Simulation summary

With DD-PBE0, we obtain for one F atom replacing one O atom in a-InGaZnO4 cooled at a rate of 270 K ps⁻¹ (original O-site coordination: 1 Ga + 2 In at 1.82, 2.13 and 2.18 Å, respectively) (remark: a learned potential made the glass; not checked against measurements; one site in one model) an energy of reaction of ½F2 with the oxygen vacancy of charge 0 to give a filled site of charge +1 (Fermi level at the bottom of the conduction band, negative if energetically favourable) of -4.01 eV and an energy of reaction of ½F2 with the oxygen vacancy of charge +2 to give a filled site of charge +1 (Fermi level at the bottom of the conduction band, negative if energetically favourable) of -5.14 eV.